* 3C-silicon carbide (F4̄3m), Fe substitutional on Si, 3C polytype, charge 0, spin 2, about C3v symmetry, nucleus: C with 3 Si at 1.86 to 1.89 Å and 1 Fe at 1.97 Å, 1.97 Å from the atom with the most spin, mean of 3 alike: PBEsol on HSE06 geometries (remark: may be spin-contaminated) isotropic ¹³C hyperfine coupling a 0.75 MHz, axial ¹³C hyperfine coupling b (A∥ = a + 2b) 2.95 MHz, net spin on the atom (in its Voronoi cell) 0.145 electrons